rev-vdW-DF2 gives the band of the symmetric C-H stretch of CH3 bonded to Si (3 modes per cell) at the reacting site before the step O-SiMe3* + [AlMe2(OiPr)]2 → O-Al2Me3(OiPr)2* + SiMe4 (earlier: SiMe3(NMe2) binds at O-H and loses NMe2 as HNMe2) on α-cristobalite SiO2(101) with 4.9 single silanols per nm² (1.6 nm² cell) (remark: not checked against measurements) an infrared intensity (per cell, field normal to the surface) of 2.5 km/mol.